Calculated properties

Compound  Case  Functional  Remark  Adsorption energy (negative if bound) [eV]
dried amorphous SiO2 with strained, exposed Si sites, 1.4 free OH/nm² and adsorbed H2  coverage 0.69 per nm², intact  ωB97M-V//r²SCAN+rVV10  the same calculation in r2SCAN+rVV10 missed its lab check; one small patch, and a learned potential made the glass; the surface is metastable, as it has a lower form  -0.12